NiSnO2 (P63/mmc) by MVS (remark: not the ground state) => magnetic moment 0.47 μB/atom
Sc4Hf2AlInC2 (I4/mmm) by PET-OMat-S (machine-learned potential) => shear modulus (Hill average) 92.11 GPa, Young's modulus (Hill average) 217.2 GPa, highest zone-centre vibration of the computed cell 582.9 cm⁻¹, energy of mixing from Sc2HfInC and Sc2HfAlC in the P4/mmm structure 1.802 meV/atom, Poisson's ratio (Hill average) 0.179, longitudinal speed of sound in a polycrystal 6.082 km/s
Sc3C2 (R-3c) by HSE06 => density of states within about 0.2 eV of the Fermi level 0.543 states/eV per atom
TaPO5 (P4/nmm), 10 GPa by HSE06 => theoretical smallest direct gap 5.998 eV